First-principles data

rock-salt MgO, Mg-site Rh (RhMg), charge 0, spin 1/2, about D4h symmetry, nucleus: Mg with 6 O at 2.09 to 2.10 Å, 4.22 Å from the atom with the most spin, mean of 4 alike
functional: HSE06 hybrid DFT
²⁵Mg quadrupolar coupling constant C_Q: 1.14 MHz
EFG asymmetry parameter η: 0.14
atomic spin population (Voronoi partitioning): 0.001 electrons